{"formula": "GaP", "case": "C migration by the interstitial mechanism, zinc-blende, charge 0", "xc": "RPA+ on r2SCAN's orbitals", "migration barrier (in all three dimensions) [eV]": 0.66}
{"formula": "HfZrO4", "case": "interstitial C (C_i) diffusion, ordered ferroelectric, q = +4", "xc": "RPA+ on r2SCAN's orbitals", "remark": "this method missed its lab check", "migration barrier (along [1 0 0]) [eV]": 0.94}
{"formula": "BN", "case": "Cu migration by the interstitial mechanism, hexagonal, charge 0, unpaired electrons: 1", "xc": "CCSD(T) embedded in RPA+", "remark": "The program warned of lost_moment; this method missed its lab check", "migration barrier (within the (0 0 1) plane) [eV]": 0.21}
{"formula": "SnO", "sg": "P4/nmm", "case": "vacancy-assisted diffusion of substitutional C on O sites, tetragonal, q = 0", "xc": "r2SCAN", "migration barrier (within the (0 0 1) plane) [eV]": 1.08, "top of the highest hop in which the guest moves [eV]": 1.06}